DFT results

r2SCAN predicts that MnFe2C (Pnma) has a total magnetic moment per atom of 1.88 μB per atom. HSE06 gives CdNi4Mn7F24 (P312) a total magnetic moment per atom of 0.75 μB per atom. r2SCAN gives V4MoC5 (I4/m, No. 87) a total magnetic moment per atom of 0.00 μB per atom. r2SCAN predicts that TaMnFe (Cmcm) has a total magnetic moment per atom of 0.00 μB per atom. HSE06 predicts that cesium tungstate (Cs2WO4) (R3m, No. 160) has a total magnetic moment per atom of 0.00 μB per atom. r2SCAN+U gives FeTiRuO6 (Cmmm, No. 65) a total magnetic moment per atom of 0.22 μB per atom. r2SCAN+rVV10 predicts that Cs2CoCrS4 (C2) has a total magnetic moment per atom of 0.00 μB per atom. r2SCAN predicts that Mn4As3O (Pm, No. 6) has a total magnetic moment per atom of 0.00 μB per atom. r2SCAN predicts that Ta3BeB5 (P-62m) has a total magnetic moment per atom of 0.00 μB per atom. r2SCAN+rVV10 predicts that BaGdCl5 (C2/c, No. 15) (remark: the magnetic order is undecided) has a total magnetic moment per atom of 1.00 μB per atom. r2SCAN predicts that CsPtP (P21/c, No. 14) has a total magnetic moment per atom of 0.00 μB per atom. r2SCAN gives La2Be4O7 (P312) a total magnetic moment per atom of 0.00 μB per atom. r2SCAN predicts that CoMnO(AsO4) (C2/c, No. 15) has a total magnetic moment per atom of 0.00 μB per atom. PBE gives GdYN2 (R-3m, No. 166) a total magnetic moment per atom of 1.75 μB per atom. r2SCAN predicts that BaCaSn (Pnma, No. 62) has a total magnetic moment per atom of 0.00 μB per atom. r2SCAN gives monoclinic magnesium nickel hydride a total magnetic moment per atom of 0.00 μB per atom. r2SCAN predicts that ThRuSi (I41md, No. 109) has a total magnetic moment per atom of 0.00 μB per atom. HSE06 gives Be2Al2O5 (C2/m, No. 12) a total magnetic moment per atom of 0.00 μB per atom. PBE predicts that PbLa4I5 (C2/m, No. 12) has a total magnetic moment per atom of 0.00 μB per atom. r2SCAN+rVV10 gives RbBiO3 (Cmcm, No. 63) a total magnetic moment per atom of 0.00 μB per atom. PBEsol gives rhenium trioxide (ReO3) (Pmmm, No. 47) a total magnetic moment per atom of 0.00 μB per atom. r2SCAN+rVV10 predicts that BaIrP (P213, No. 198) has a total magnetic moment per atom of 0.00 μB per atom. r2SCAN gives V2BeH6 (Immm) a total magnetic moment per atom of 0.00 μB per atom. HSEsol predicts that Sr2CdP2 (Cmc21, No. 36) has a total magnetic moment per atom of 0.00 μB per atom.